First-principles data

NaLiLuSbS4 in P2/m | revTPSS (remark: doubtful: it includes the strain energy of another functional's geometry) | formation energy -1.33 eV/atom
Sr₆TeS₄Se in C2/m, pressure: 2 GPa | HSE06 | computed band gap 2.87 eV